{"formula": "clean InP(110)", "case": "recoil ejection of In from the surface, In recoil of 6.631 eV, one trajectory, polar 25° from the outward normal, azimuth random among open directions, In 0.64 Å below the topmost atom with 3 bonds to surface P atoms, 1.47 nm² cell, 0 K", "xc": "r2SCAN molecular dynamics", "upward displacement of the In atom at 18.98 fs [Å]": 0.56, "upward displacement of the In atom at 37.04 fs [Å]": 1.05, "upward displacement of the In atom at 57.46 fs [Å]": 1.54, "upward displacement of the In atom at 79.76 fs [Å]": 2.02, "upward displacement of the In atom at 103.83 fs [Å]": 2.51, "upward displacement of the In atom at 133.05 fs [Å]": 3.04}